crystal, case, theory, remark, log10(r/s⁻¹) per free site from the gas at 1 Torr and 100 °C, log10(r/s⁻¹) per free site from the gas at 1 Torr and 200 °C, log10(r/s⁻¹) per free site from the gas at 1 Torr and 300 °C, log10(r/s⁻¹) per free site from the gas at 1 Torr and 400 °C, log10 of the first-order rate constant in s⁻¹ for barrier crossing from the adsorbed state at 100 °C, log10 of the first-order rate constant in s⁻¹ for barrier crossing from the adsorbed state at 200 °C
Si(100)-(2×1):H (one H per dimer atom), "reaction Si-H* + AlMeCl2 → Si-AlCl2* + CH4 (ligand exchange on a hydrogen-ended surface), calculated in a cell of 1.18 square nanometers", transition-state theory on HSE06-D3(BJ)//r2SCAN+rVV10, not checked against measurements, -6.8, -5.1, -4.0, -3.2, -5.4, -1.6